DFT results

Compound & Space group & Case & Functional & Result \\
\hline
La$_2$MgSiO$_6$ & I4/m, no. 87 & biaxial ε$_∥$ = +1.2%, (001) plane & mBEEF & volume 11.2 Å³/atom \\
ZnMgSr & P4/nmm, no. 129 & - & HSE06 & formation energy -0.16 eV/atom \\